Relaxed structures from a DFT study of an adlayer of CO on Rh(100)

They can include metastable forms and reference structures, such as a clean host or a free molecule. Learned potentials proposed many of the starting structures, and made any amorphous part.

A slab (C10O10Rh80), relaxed in rev-vdW-DF2 with the first 48 atoms held:
100
Lattice="10.7803 0 0 0 10.7803 0 0 0 25" pbc="T T F"
Rh 0 0 6
Rh 2.695 0 6
Rh 5.39 0 6
Rh 8.085 0 6
Rh 0 2.695 6
Rh 2.695 2.695 6
Rh 5.39 2.695 6
Rh 8.085 2.695 6
Rh 0 5.39 6
Rh 2.695 5.39 6
Rh 5.39 5.39 6
Rh 8.085 5.39 6
Rh 0 8.085 6
Rh 2.695 8.085 6
Rh 5.39 8.085 6
Rh 8.085 8.085 6
Rh 1.347 1.347 7.906
Rh 4.043 1.347 7.906
Rh 6.738 1.347 7.906
Rh 9.433 1.347 7.906
Rh 1.347 4.043 7.906
Rh 4.043 4.043 7.906
Rh 6.738 4.043 7.906
Rh 9.433 4.043 7.906
Rh 1.347 6.738 7.906
Rh 4.043 6.738 7.906
Rh 6.738 6.738 7.906
Rh 9.433 6.738 7.906
Rh 1.347 9.433 7.906
Rh 4.043 9.433 7.906
Rh 6.738 9.433 7.906
Rh 9.433 9.433 7.906
Rh 0 0 9.811
Rh 2.695 0 9.811
Rh 5.39 0 9.811
Rh 8.085 0 9.811
Rh 0 2.695 9.811
Rh 2.695 2.695 9.811
Rh 5.39 2.695 9.811
Rh 8.085 2.695 9.811
Rh 0 5.39 9.811
Rh 2.695 5.39 9.811
Rh 5.39 5.39 9.811
Rh 8.085 5.39 9.811
Rh 0 8.085 9.811
Rh 2.695 8.085 9.811
Rh 5.39 8.085 9.811
Rh 8.085 8.085 9.811
Rh 1.347 1.341 11.738
Rh 4.043 1.347 11.714
Rh 6.742 1.337 11.726
Rh 9.437 1.35 11.729
Rh 1.349 4.045 11.728
Rh 4.049 4.038 11.712
Rh 6.737 4.047 11.717
Rh 9.433 4.053 11.724
Rh 1.347 6.727 11.724
Rh 4.043 6.734 11.717
Rh 6.731 6.742 11.712
Rh 9.431 6.735 11.728
Rh 1.343 9.43 11.729
Rh 4.038 9.443 11.727
Rh 6.737 9.433 11.714
Rh 9.433 9.439 11.738
Rh 2.71 2.704 13.536
Rh 8.07 8.077 13.536
Rh 0.001 2.739 13.574
Rh 5.405 2.692 13.599
Rh 8.071 2.713 13.599
Rh 2.735 5.36 13.585
Rh 8.045 5.42 13.585
Rh 10.779 8.041 13.574
Rh 2.709 8.067 13.599
Rh 5.375 8.088 13.6
Rh 0 0 13.714
Rh 2.691 0.021 13.701
Rh 5.39 0 13.698
Rh 8.089 10.76 13.701
Rh -0.001 5.39 13.762
Rh 5.39 5.39 13.755
C 4.045 0.55 15.133
C 6.768 2.713 15.121
C 3.972 4.954 15.143
C 6.808 5.826 15.143
C 4.012 8.067 15.121
C 6.735 10.23 15.133
C 9.435 0.387 15.182
C 10.749 3.951 15.195
C 0.022 6.829 15.196
C 1.346 10.392 15.182
O 9.411 0.646 16.32
O 4.051 0.873 16.257
O 6.747 2.707 16.288
O 3.865 4.7 16.28
O 6.915 6.08 16.28
O 4.033 8.073 16.289
O 6.729 9.907 16.257
O 1.369 10.133 16.32
O 10.732 3.816 16.355
O 0.032 6.965 16.355

A slab (C10O10Rh80), relaxed in rev-vdW-DF2 with the first 48 atoms held:
100
Lattice="10.7803 0 0 0 10.7803 0 0 0 25" pbc="T T F"
Rh 0 0 6
Rh 2.695 0 6
Rh 5.39 0 6
Rh 8.085 0 6
Rh 0 2.695 6
Rh 2.695 2.695 6
Rh 5.39 2.695 6
Rh 8.085 2.695 6
Rh 0 5.39 6
Rh 2.695 5.39 6
Rh 5.39 5.39 6
Rh 8.085 5.39 6
Rh 0 8.085 6
Rh 2.695 8.085 6
Rh 5.39 8.085 6
Rh 8.085 8.085 6
Rh 1.347 1.347 7.906
Rh 4.043 1.347 7.906
Rh 6.738 1.347 7.906
Rh 9.433 1.347 7.906
Rh 1.347 4.043 7.906
Rh 4.043 4.043 7.906
Rh 6.738 4.043 7.906
Rh 9.433 4.043 7.906
Rh 1.347 6.738 7.906
Rh 4.043 6.738 7.906
Rh 6.738 6.738 7.906
Rh 9.433 6.738 7.906
Rh 1.347 9.433 7.906
Rh 4.043 9.433 7.906
Rh 6.738 9.433 7.906
Rh 9.433 9.433 7.906
Rh 0 0 9.811
Rh 2.695 0 9.811
Rh 5.39 0 9.811
Rh 8.085 0 9.811
Rh 0 2.695 9.811
Rh 2.695 2.695 9.811
Rh 5.39 2.695 9.811
Rh 8.085 2.695 9.811
Rh 0 5.39 9.811
Rh 2.695 5.39 9.811
Rh 5.39 5.39 9.811
Rh 8.085 5.39 9.811
Rh 0 8.085 9.811
Rh 2.695 8.085 9.811
Rh 5.39 8.085 9.811
Rh 8.085 8.085 9.811
Rh 4.045 1.347 11.744
Rh 6.75 1.346 11.729
Rh 1.342 1.36 11.743
Rh 9.419 1.354 11.726
Rh 1.348 4.044 11.734
Rh 4.048 4.045 11.732
Rh 6.738 4.045 11.721
Rh 9.424 4.046 11.732
Rh 1.355 6.729 11.734
Rh 4.051 6.732 11.729
Rh 6.729 6.731 11.716
Rh 9.427 6.735 11.725
Rh 1.354 9.444 11.732
Rh 4.046 9.439 11.74
Rh 6.738 9.425 11.728
Rh 9.413 9.431 11.72
Rh 8.082 2.707 13.54
Rh 5.39 5.388 13.535
Rh 8.076 8.063 13.535
Rh 2.695 2.669 13.592
Rh 0.002 5.421 13.616
Rh 2.695 8.116 13.585
Rh 10.766 8.069 13.593
Rh 5.439 10.778 13.583
Rh 10.733 10.776 13.57
Rh 5.403 2.7 13.671
Rh 10.768 2.698 13.656
Rh 2.707 5.393 13.667
Rh 8.069 5.387 13.691
Rh 5.402 8.08 13.673
Rh 2.685 0.004 13.773
Rh 8.091 10.766 13.796
C 0.004 6.803 15.133
C 2.68 1.402 15.202
C 2.518 9.374 15.189
C 9.531 10.612 15.2
C 6.686 10.749 15.212
C 10.576 3.18 15.443
C 5.574 3.008 15.492
C 2.889 5.2 15.502
C 7.903 5.428 15.533
C 5.39 7.707 15.491
O 0.017 6.796 16.302
O 2.414 9.21 16.341
O 2.671 1.562 16.36
O 9.691 10.518 16.355
O 6.517 10.734 16.369
O 5.647 3.154 16.633
O 10.492 3.383 16.575
O 2.972 5.104 16.647
O 5.37 7.53 16.63
O 7.83 5.451 16.683

A slab (C12O12Rh80), relaxed in rev-vdW-DF2 with the first 48 atoms held:
104
Lattice="10.7803 0 0 0 10.7803 0 0 0 25" pbc="T T F"
Rh 0 0 6
Rh 2.695 0 6
Rh 5.39 0 6
Rh 8.085 0 6
Rh 0 2.695 6
Rh 2.695 2.695 6
Rh 5.39 2.695 6
Rh 8.085 2.695 6
Rh 0 5.39 6
Rh 2.695 5.39 6
Rh 5.39 5.39 6
Rh 8.085 5.39 6
Rh 0 8.085 6
Rh 2.695 8.085 6
Rh 5.39 8.085 6
Rh 8.085 8.085 6
Rh 1.347 1.347 7.906
Rh 4.043 1.347 7.906
Rh 6.738 1.347 7.906
Rh 9.433 1.347 7.906
Rh 1.347 4.043 7.906
Rh 4.043 4.043 7.906
Rh 6.738 4.043 7.906
Rh 9.433 4.043 7.906
Rh 1.347 6.738 7.906
Rh 4.043 6.738 7.906
Rh 6.738 6.738 7.906
Rh 9.433 6.738 7.906
Rh 1.347 9.433 7.906
Rh 4.043 9.433 7.906
Rh 6.738 9.433 7.906
Rh 9.433 9.433 7.906
Rh 0 0 9.811
Rh 2.695 0 9.811
Rh 5.39 0 9.811
Rh 8.085 0 9.811
Rh 0 2.695 9.811
Rh 2.695 2.695 9.811
Rh 5.39 2.695 9.811
Rh 8.085 2.695 9.811
Rh 0 5.39 9.811
Rh 2.695 5.39 9.811
Rh 5.39 5.39 9.811
Rh 8.085 5.39 9.811
Rh 0 8.085 9.811
Rh 2.695 8.085 9.811
Rh 5.39 8.085 9.811
Rh 8.085 8.085 9.811
Rh 6.738 1.341 11.714
Rh 9.437 1.347 11.72
Rh 1.361 1.356 11.728
Rh 4.039 1.35 11.72
Rh 1.334 4.035 11.727
Rh 4.037 4.043 11.72
Rh 6.737 4.049 11.715
Rh 9.436 4.04 11.72
Rh 1.347 6.731 11.715
Rh 4.046 6.74 11.72
Rh 6.724 6.746 11.727
Rh 9.428 6.737 11.72
Rh 1.348 9.439 11.714
Rh 4.047 9.433 11.72
Rh 6.751 9.424 11.728
Rh 9.43 9.43 11.72
Rh 0.016 0.018 13.576
Rh 5.414 2.72 13.572
Rh 8.062 2.672 13.574
Rh 2.68 5.372 13.575
Rh 8.07 5.408 13.575
Rh 0.024 8.061 13.572
Rh 2.671 8.108 13.573
Rh 5.406 10.762 13.576
Rh 2.713 0.008 13.711
Rh 2.724 2.701 13.735
Rh 10.751 2.689 13.735
Rh 5.374 5.399 13.714
Rh 10.763 5.381 13.713
Rh 5.361 8.092 13.735
Rh 8.114 8.079 13.735
Rh 8.103 10.772 13.712
C 7.791 1.401 15.141
C 5.683 3.989 15.142
C 0.292 6.792 15.142
C 2.401 9.379 15.141
C 0.104 1.266 15.173
C 3.204 1.347 15.173
C 10.27 4.042 15.172
C 2.589 4.124 15.172
C 4.879 6.739 15.172
C 7.979 6.657 15.171
C 8.595 9.433 15.172
C 5.495 9.514 15.173
O 0.179 1.143 16.33
O 3.509 1.334 16.3
O 7.641 1.499 16.294
O 5.83 3.888 16.294
O 9.963 4.054 16.299
O 2.513 4.248 16.329
O 7.903 6.532 16.328
O 4.572 6.726 16.299
O 0.44 6.892 16.294
O 2.251 9.281 16.293
O 8.9 9.446 16.3
O 5.569 9.637 16.33

A slab (C12O12Rh80), relaxed in rev-vdW-DF2 with the first 48 atoms held:
104
Lattice="10.7803 0 0 0 10.7803 0 0 0 25" pbc="T T F"
Rh 0 0 6
Rh 2.695 0 6
Rh 5.39 0 6
Rh 8.085 0 6
Rh 0 2.695 6
Rh 2.695 2.695 6
Rh 5.39 2.695 6
Rh 8.085 2.695 6
Rh 0 5.39 6
Rh 2.695 5.39 6
Rh 5.39 5.39 6
Rh 8.085 5.39 6
Rh 0 8.085 6
Rh 2.695 8.085 6
Rh 5.39 8.085 6
Rh 8.085 8.085 6
Rh 1.347 1.347 7.906
Rh 4.043 1.347 7.906
Rh 6.738 1.347 7.906
Rh 9.433 1.347 7.906
Rh 1.347 4.043 7.906
Rh 4.043 4.043 7.906
Rh 6.738 4.043 7.906
Rh 9.433 4.043 7.906
Rh 1.347 6.738 7.906
Rh 4.043 6.738 7.906
Rh 6.738 6.738 7.906
Rh 9.433 6.738 7.906
Rh 1.347 9.433 7.906
Rh 4.043 9.433 7.906
Rh 6.738 9.433 7.906
Rh 9.433 9.433 7.906
Rh 0 0 9.811
Rh 2.695 0 9.811
Rh 5.39 0 9.811
Rh 8.085 0 9.811
Rh 0 2.695 9.811
Rh 2.695 2.695 9.811
Rh 5.39 2.695 9.811
Rh 8.085 2.695 9.811
Rh 0 5.39 9.811
Rh 2.695 5.39 9.811
Rh 5.39 5.39 9.811
Rh 8.085 5.39 9.811
Rh 0 8.085 9.811
Rh 2.695 8.085 9.811
Rh 5.39 8.085 9.811
Rh 8.085 8.085 9.811
Rh 1.352 1.336 11.724
Rh 4.043 1.349 11.715
Rh 6.738 1.349 11.715
Rh 9.428 1.336 11.724
Rh 1.347 4.041 11.715
Rh 9.433 4.041 11.715
Rh 4.038 4.054 11.724
Rh 6.743 4.054 11.724
Rh 1.348 6.74 11.715
Rh 4.038 6.727 11.724
Rh 6.742 6.727 11.724
Rh 9.433 6.74 11.715
Rh 1.353 9.444 11.724
Rh 4.043 9.431 11.715
Rh 6.738 9.431 11.715
Rh 9.428 9.444 11.724
Rh 5.391 0 13.517
Rh 0 5.39 13.517
Rh 0 2.667 13.571
Rh 5.391 2.722 13.571
Rh 0.001 8.112 13.571
Rh 5.391 8.057 13.571
Rh 2.76 0.002 13.717
Rh 8.021 0.002 13.717
Rh 2.695 2.696 13.678
Rh 8.086 2.697 13.678
Rh 2.631 5.392 13.717
Rh 8.151 5.392 13.717
Rh 2.697 8.087 13.678
Rh 8.085 8.087 13.678
Rh 5.391 5.389 13.757
Rh 0.001 10.778 13.757
C 8.592 4.008 15.149
C 0.002 1.404 15.183
C 3.174 1.387 15.157
C 7.611 1.387 15.158
C 2.192 4.008 15.15
C 5.393 3.98 15.183
C 2.224 6.776 15.159
C 5.394 6.795 15.183
C 8.562 6.776 15.158
C 0.003 9.369 15.183
C 3.2 9.398 15.15
C 7.587 9.398 15.152
O 3.453 1.425 16.289
O 7.334 1.425 16.291
O 0.004 1.548 16.34
O 5.394 3.835 16.34
O 1.897 3.971 16.279
O 8.889 3.971 16.277
O 1.949 6.814 16.292
O 8.84 6.814 16.29
O 5.396 6.94 16.34
O 0.005 9.224 16.34
O 3.495 9.362 16.279
O 7.294 9.362 16.281

A slab (C12O12Rh80), relaxed in rev-vdW-DF2 with the first 48 atoms held:
104
Lattice="10.7803 0 0 0 10.7803 0 0 0 25" pbc="T T F"
Rh 0 0 6
Rh 2.695 0 6
Rh 5.39 0 6
Rh 8.085 0 6
Rh 0 2.695 6
Rh 2.695 2.695 6
Rh 5.39 2.695 6
Rh 8.085 2.695 6
Rh 0 5.39 6
Rh 2.695 5.39 6
Rh 5.39 5.39 6
Rh 8.085 5.39 6
Rh 0 8.085 6
Rh 2.695 8.085 6
Rh 5.39 8.085 6
Rh 8.085 8.085 6
Rh 1.347 1.347 7.906
Rh 4.043 1.347 7.906
Rh 6.738 1.347 7.906
Rh 9.433 1.347 7.906
Rh 1.347 4.043 7.906
Rh 4.043 4.043 7.906
Rh 6.738 4.043 7.906
Rh 9.433 4.043 7.906
Rh 1.347 6.738 7.906
Rh 4.043 6.738 7.906
Rh 6.738 6.738 7.906
Rh 9.433 6.738 7.906
Rh 1.347 9.433 7.906
Rh 4.043 9.433 7.906
Rh 6.738 9.433 7.906
Rh 9.433 9.433 7.906
Rh 0 0 9.811
Rh 2.695 0 9.811
Rh 5.39 0 9.811
Rh 8.085 0 9.811
Rh 0 2.695 9.811
Rh 2.695 2.695 9.811
Rh 5.39 2.695 9.811
Rh 8.085 2.695 9.811
Rh 0 5.39 9.811
Rh 2.695 5.39 9.811
Rh 5.39 5.39 9.811
Rh 8.085 5.39 9.811
Rh 0 8.085 9.811
Rh 2.695 8.085 9.811
Rh 5.39 8.085 9.811
Rh 8.085 8.085 9.811
Rh 6.733 1.347 11.719
Rh 9.432 1.34 11.715
Rh 1.351 1.35 11.719
Rh 4.029 1.356 11.727
Rh 1.352 4.043 11.72
Rh 4.056 4.034 11.729
Rh 6.734 4.04 11.719
Rh 9.434 4.049 11.715
Rh 1.344 6.74 11.719
Rh 4.043 6.731 11.714
Rh 6.742 6.737 11.72
Rh 9.446 6.746 11.728
Rh 1.343 9.433 11.719
Rh 4.042 9.44 11.715
Rh 6.741 9.43 11.72
Rh 9.419 9.424 11.728
Rh 5.376 0.018 13.575
Rh 8.109 2.671 13.571
Rh 10.757 2.718 13.574
Rh 2.71 5.372 13.576
Rh 8.1 5.409 13.575
Rh 2.719 8.11 13.571
Rh 5.367 8.062 13.574
Rh 10.766 10.763 13.575
Rh 2.679 0.009 13.714
Rh 2.666 2.702 13.735
Rh 5.42 2.689 13.736
Rh 0.017 5.398 13.712
Rh 5.407 5.382 13.712
Rh 0.03 8.091 13.736
Rh 8.056 8.079 13.735
Rh 8.069 10.772 13.714
C 8.376 1.402 15.142
C 10.486 3.988 15.141
C 5.096 6.792 15.141
C 2.987 9.379 15.142
C 2.185 1.349 15.172
C 5.284 1.267 15.172
C 5.898 4.044 15.173
C 2.799 4.125 15.173
C 0.508 6.736 15.173
C 8.189 6.657 15.172
C 7.575 9.431 15.172
C 10.675 9.514 15.171
O 5.208 1.141 16.329
O 1.878 1.338 16.298
O 8.523 1.503 16.294
O 10.338 3.889 16.294
O 6.203 4.056 16.3
O 2.872 4.249 16.33
O 8.262 6.532 16.33
O 0.813 6.724 16.3
O 4.947 6.891 16.294
O 3.136 9.279 16.294
O 7.268 9.443 16.298
O 10.599 9.639 16.328

A slab (C14O14Rh80), relaxed in rev-vdW-DF2 with the first 48 atoms held:
108
Lattice="10.7803 0 0 0 10.7803 0 0 0 25" pbc="T T F"
Rh 0 0 6
Rh 2.695 0 6
Rh 5.39 0 6
Rh 8.085 0 6
Rh 0 2.695 6
Rh 2.695 2.695 6
Rh 5.39 2.695 6
Rh 8.085 2.695 6
Rh 0 5.39 6
Rh 2.695 5.39 6
Rh 5.39 5.39 6
Rh 8.085 5.39 6
Rh 0 8.085 6
Rh 2.695 8.085 6
Rh 5.39 8.085 6
Rh 8.085 8.085 6
Rh 1.347 1.347 7.906
Rh 4.043 1.347 7.906
Rh 6.738 1.347 7.906
Rh 9.433 1.347 7.906
Rh 1.347 4.043 7.906
Rh 4.043 4.043 7.906
Rh 6.738 4.043 7.906
Rh 9.433 4.043 7.906
Rh 1.347 6.738 7.906
Rh 4.043 6.738 7.906
Rh 6.738 6.738 7.906
Rh 9.433 6.738 7.906
Rh 1.347 9.433 7.906
Rh 4.043 9.433 7.906
Rh 6.738 9.433 7.906
Rh 9.433 9.433 7.906
Rh 0 0 9.811
Rh 2.695 0 9.811
Rh 5.39 0 9.811
Rh 8.085 0 9.811
Rh 0 2.695 9.811
Rh 2.695 2.695 9.811
Rh 5.39 2.695 9.811
Rh 8.085 2.695 9.811
Rh 0 5.39 9.811
Rh 2.695 5.39 9.811
Rh 5.39 5.39 9.811
Rh 8.085 5.39 9.811
Rh 0 8.085 9.811
Rh 2.695 8.085 9.811
Rh 5.39 8.085 9.811
Rh 8.085 8.085 9.811
Rh 6.744 1.347 11.725
Rh 9.428 1.347 11.725
Rh 1.339 1.363 11.719
Rh 4.052 1.363 11.719
Rh 1.347 4.041 11.732
Rh 4.045 4.041 11.732
Rh 6.733 4.041 11.723
Rh 9.439 4.041 11.723
Rh 1.342 6.728 11.713
Rh 4.047 6.728 11.713
Rh 6.739 6.741 11.717
Rh 9.431 6.741 11.717
Rh 1.346 9.434 11.699
Rh 4.045 9.434 11.699
Rh 6.739 9.428 11.719
Rh 9.432 9.428 11.719
Rh 2.696 0.023 13.548
Rh 2.695 8.07 13.537
Rh 8.087 2.688 13.641
Rh 8.085 5.411 13.553
Rh 8.086 10.739 13.58
Rh 0.013 -0.001 13.667
Rh 2.697 2.7 13.731
Rh 5.426 2.693 13.712
Rh 10.749 2.694 13.713
Rh 2.695 5.396 13.726
Rh 5.41 5.396 13.707
Rh 10.76 5.397 13.709
Rh 0.031 8.091 13.674
Rh 5.358 8.091 13.675
Rh 5.38 10.779 13.667
Rh 8.084 8.071 13.771
C 0.575 9.45 15.101
C 4.822 9.451 15.104
C 2.703 1.271 15.157
C 5.621 1.28 15.195
C 10.568 1.28 15.196
C 2.709 4.045 15.243
C 5.534 4.067 15.219
C 10.665 4.068 15.221
C 8.078 6.609 15.181
C 2.687 6.844 15.151
C 5.401 6.777 15.209
C 10.752 6.78 15.209
C 8.089 9.495 15.192
C 8.1 2.782 15.502
O 0.906 9.457 16.22
O 4.493 9.46 16.223
O 2.707 1.121 16.312
O 8.073 6.431 16.333
O 2.683 6.994 16.304
O 5.748 1.237 16.352
O 10.451 1.238 16.355
O 2.719 4.054 16.408
O 5.6 4.069 16.381
O 10.617 4.068 16.384
O 5.404 6.811 16.371
O 10.738 6.818 16.371
O 8.093 9.642 16.35
O 8.105 2.824 16.648

A slab (C14O14Rh80), relaxed in rev-vdW-DF2 with the first 48 atoms held:
108
Lattice="10.7803 0 0 0 10.7803 0 0 0 25" pbc="T T F"
Rh 0 0 6
Rh 2.695 0 6
Rh 5.39 0 6
Rh 8.085 0 6
Rh 0 2.695 6
Rh 2.695 2.695 6
Rh 5.39 2.695 6
Rh 8.085 2.695 6
Rh 0 5.39 6
Rh 2.695 5.39 6
Rh 5.39 5.39 6
Rh 8.085 5.39 6
Rh 0 8.085 6
Rh 2.695 8.085 6
Rh 5.39 8.085 6
Rh 8.085 8.085 6
Rh 1.347 1.347 7.906
Rh 4.043 1.347 7.906
Rh 6.738 1.347 7.906
Rh 9.433 1.347 7.906
Rh 1.347 4.043 7.906
Rh 4.043 4.043 7.906
Rh 6.738 4.043 7.906
Rh 9.433 4.043 7.906
Rh 1.347 6.738 7.906
Rh 4.043 6.738 7.906
Rh 6.738 6.738 7.906
Rh 9.433 6.738 7.906
Rh 1.347 9.433 7.906
Rh 4.043 9.433 7.906
Rh 6.738 9.433 7.906
Rh 9.433 9.433 7.906
Rh 0 0 9.811
Rh 2.695 0 9.811
Rh 5.39 0 9.811
Rh 8.085 0 9.811
Rh 0 2.695 9.811
Rh 2.695 2.695 9.811
Rh 5.39 2.695 9.811
Rh 8.085 2.695 9.811
Rh 0 5.39 9.811
Rh 2.695 5.39 9.811
Rh 5.39 5.39 9.811
Rh 8.085 5.39 9.811
Rh 0 8.085 9.811
Rh 2.695 8.085 9.811
Rh 5.39 8.085 9.811
Rh 8.085 8.085 9.811
Rh 1.338 1.347 11.716
Rh 4.024 1.347 11.729
Rh 6.715 1.348 11.725
Rh 9.427 1.347 11.723
Rh 1.347 4.042 11.712
Rh 4.045 4.042 11.717
Rh 6.737 4.042 11.726
Rh 9.43 4.041 11.718
Rh 1.357 6.737 11.716
Rh 4.049 6.738 11.723
Rh 6.761 6.738 11.724
Rh 9.452 6.737 11.729
Rh 1.348 9.432 11.712
Rh 4.045 9.432 11.718
Rh 6.738 9.433 11.726
Rh 9.43 9.433 11.717
Rh -0.001 0.019 13.605
Rh 2.673 2.695 13.629
Rh 10.779 2.674 13.609
Rh 0.022 5.389 13.628
Rh 2.696 5.409 13.604
Rh 0.022 8.085 13.629
Rh 2.696 8.064 13.609
Rh 2.673 10.779 13.628
Rh 8.075 0.001 13.693
Rh 5.347 2.697 13.695
Rh 8.074 2.694 13.695
Rh 5.4 5.391 13.693
Rh 8.126 5.388 13.694
Rh 5.401 8.084 13.694
Rh 8.128 8.087 13.694
Rh 5.349 10.778 13.694
C 10.726 1.344 15.123
C 2.75 6.734 15.123
C 5.027 1.347 15.179
C 7.861 1.347 15.196
C 8.191 4.021 15.206
C 5.256 4.067 15.204
C 5.617 6.737 15.195
C 8.451 6.737 15.178
C 5.279 9.41 15.206
C 8.214 9.456 15.204
C 0.225 5.047 15.448
C 2.469 10.44 15.449
C 2.46 3.004 15.454
C 0.235 8.397 15.454
O 4.824 1.346 16.326
O 10.698 1.34 16.292
O 2.779 6.73 16.292
O 5.766 6.736 16.35
O 8.656 6.736 16.325
O 7.714 1.346 16.351
O 8.245 4.024 16.37
O 5.183 4.067 16.366
O 5.221 9.412 16.369
O 8.284 9.456 16.367
O 2.394 3.085 16.599
O 0.286 4.955 16.593
O 0.3 8.479 16.599
O 2.408 10.35 16.594

A slab (C14O14Rh80), relaxed in rev-vdW-DF2 with the first 48 atoms held:
108
Lattice="10.7803 0 0 0 10.7803 0 0 0 25" pbc="T T F"
Rh 0 0 6
Rh 2.695 0 6
Rh 5.39 0 6
Rh 8.085 0 6
Rh 0 2.695 6
Rh 2.695 2.695 6
Rh 5.39 2.695 6
Rh 8.085 2.695 6
Rh 0 5.39 6
Rh 2.695 5.39 6
Rh 5.39 5.39 6
Rh 8.085 5.39 6
Rh 0 8.085 6
Rh 2.695 8.085 6
Rh 5.39 8.085 6
Rh 8.085 8.085 6
Rh 1.347 1.347 7.906
Rh 4.043 1.347 7.906
Rh 6.738 1.347 7.906
Rh 9.433 1.347 7.906
Rh 1.347 4.043 7.906
Rh 4.043 4.043 7.906
Rh 6.738 4.043 7.906
Rh 9.433 4.043 7.906
Rh 1.347 6.738 7.906
Rh 4.043 6.738 7.906
Rh 6.738 6.738 7.906
Rh 9.433 6.738 7.906
Rh 1.347 9.433 7.906
Rh 4.043 9.433 7.906
Rh 6.738 9.433 7.906
Rh 9.433 9.433 7.906
Rh 0 0 9.811
Rh 2.695 0 9.811
Rh 5.39 0 9.811
Rh 8.085 0 9.811
Rh 0 2.695 9.811
Rh 2.695 2.695 9.811
Rh 5.39 2.695 9.811
Rh 8.085 2.695 9.811
Rh 0 5.39 9.811
Rh 2.695 5.39 9.811
Rh 5.39 5.39 9.811
Rh 8.085 5.39 9.811
Rh 0 8.085 9.811
Rh 2.695 8.085 9.811
Rh 5.39 8.085 9.811
Rh 8.085 8.085 9.811
Rh 1.351 1.342 11.721
Rh 4.046 1.346 11.719
Rh 6.734 1.346 11.719
Rh 9.429 1.342 11.721
Rh 1.344 4.045 11.719
Rh 4.039 4.048 11.721
Rh 6.741 4.048 11.721
Rh 9.437 4.044 11.719
Rh 1.346 6.737 11.719
Rh 4.04 6.732 11.721
Rh 6.741 6.732 11.721
Rh 9.434 6.737 11.719
Rh 1.351 9.438 11.721
Rh 4.044 9.433 11.719
Rh 6.736 9.433 11.719
Rh 9.43 9.438 11.721
Rh 5.39 0.001 13.642
Rh 0 2.664 13.567
Rh 5.39 2.726 13.567
Rh 0 5.389 13.642
Rh 0 8.115 13.568
Rh 5.39 8.056 13.568
Rh 2.728 0.001 13.69
Rh 8.052 0.001 13.69
Rh 2.695 2.695 13.683
Rh 8.085 2.695 13.683
Rh 2.662 5.39 13.69
Rh 8.118 5.39 13.69
Rh 2.695 8.085 13.688
Rh 8.085 8.085 13.688
Rh 5.39 5.392 13.763
Rh 0 10.779 13.763
C 0 1.429 15.183
C 2.887 1.377 15.193
C 7.893 1.376 15.193
C 2.5 4.014 15.193
C 5.39 3.961 15.183
C 8.279 4.014 15.193
C 2.551 6.76 15.199
C 5.39 6.826 15.183
C 8.228 6.76 15.199
C 0 9.344 15.183
C 2.84 9.41 15.199
C 7.94 9.41 15.199
C -0.001 5.463 15.504
C 5.39 10.714 15.504
O 0 1.586 16.34
O 5.389 3.805 16.34
O 5.389 6.983 16.34
O 0 9.188 16.34
O 2.993 1.382 16.353
O 7.787 1.381 16.352
O 2.393 4.008 16.352
O 8.385 4.009 16.352
O 2.48 6.759 16.36
O 8.298 6.759 16.36
O 2.912 9.411 16.36
O 7.868 9.412 16.36
O 10.779 5.493 16.65
O 5.39 10.686 16.65

A slab (C14O14Rh80), relaxed in rev-vdW-DF2 with the first 48 atoms held:
108
Lattice="10.7803 0 0 0 10.7803 0 0 0 25" pbc="T T F"
Rh 0 0 6
Rh 2.695 0 6
Rh 5.39 0 6
Rh 8.085 0 6
Rh 0 2.695 6
Rh 2.695 2.695 6
Rh 5.39 2.695 6
Rh 8.085 2.695 6
Rh 0 5.39 6
Rh 2.695 5.39 6
Rh 5.39 5.39 6
Rh 8.085 5.39 6
Rh 0 8.085 6
Rh 2.695 8.085 6
Rh 5.39 8.085 6
Rh 8.085 8.085 6
Rh 1.347 1.347 7.906
Rh 4.043 1.347 7.906
Rh 6.738 1.347 7.906
Rh 9.433 1.347 7.906
Rh 1.347 4.043 7.906
Rh 4.043 4.043 7.906
Rh 6.738 4.043 7.906
Rh 9.433 4.043 7.906
Rh 1.347 6.738 7.906
Rh 4.043 6.738 7.906
Rh 6.738 6.738 7.906
Rh 9.433 6.738 7.906
Rh 1.347 9.433 7.906
Rh 4.043 9.433 7.906
Rh 6.738 9.433 7.906
Rh 9.433 9.433 7.906
Rh 0 0 9.811
Rh 2.695 0 9.811
Rh 5.39 0 9.811
Rh 8.085 0 9.811
Rh 0 2.695 9.811
Rh 2.695 2.695 9.811
Rh 5.39 2.695 9.811
Rh 8.085 2.695 9.811
Rh 0 5.39 9.811
Rh 2.695 5.39 9.811
Rh 5.39 5.39 9.811
Rh 8.085 5.39 9.811
Rh 0 8.085 9.811
Rh 2.695 8.085 9.811
Rh 5.39 8.085 9.811
Rh 8.085 8.085 9.811
Rh 1.34 1.348 11.717
Rh 6.721 1.345 11.729
Rh 9.431 1.343 11.726
Rh 4.027 1.352 11.728
Rh 1.351 4.04 11.716
Rh 4.046 4.048 11.723
Rh 6.741 4.042 11.729
Rh 9.432 4.034 11.722
Rh 1.357 6.735 11.711
Rh 4.049 6.734 11.72
Rh 6.756 6.733 11.719
Rh 9.441 6.726 11.716
Rh 1.34 9.443 11.711
Rh 4.041 9.442 11.711
Rh 6.729 9.437 11.722
Rh 9.429 9.438 11.719
Rh 2.683 0.007 13.627
Rh 0.006 2.658 13.582
Rh 2.675 2.701 13.628
Rh 0.023 5.386 13.628
Rh 2.692 5.423 13.624
Rh 0.017 8.105 13.553
Rh 2.686 8.076 13.573
Rh 8.056 0 13.696
Rh 5.361 2.695 13.7
Rh 8.088 2.695 13.7
Rh 5.404 5.39 13.7
Rh 8.138 5.393 13.693
Rh 5.386 8.08 13.676
Rh 8.109 8.087 13.673
Rh 5.338 10.774 13.703
Rh 10.776 10.767 13.78
C 2.678 6.81 15.121
C 8.551 6.775 15.148
C 5.116 1.346 15.199
C 7.94 1.347 15.209
C 10.757 1.434 15.192
C 8.249 4.033 15.206
C 5.338 4.068 15.213
C 5.644 6.738 15.186
C 0.016 9.284 15.182
C 5.059 9.38 15.178
C 7.918 9.421 15.194
C 2.549 3.136 15.438
C 0.262 5.127 15.457
C 2.468 10.686 15.477
O 2.691 6.839 16.29
O 5.821 6.764 16.337
O 8.801 6.8 16.286
O 0.014 9.123 16.337
O 4.875 9.349 16.328
O 4.961 1.347 16.354
O 7.849 1.346 16.37
O 10.753 1.575 16.352
O 8.334 4.045 16.367
O 5.317 4.067 16.378
O 7.802 9.391 16.351
O 2.517 3.254 16.581
O 0.336 5.035 16.6
O 2.394 10.68 16.623
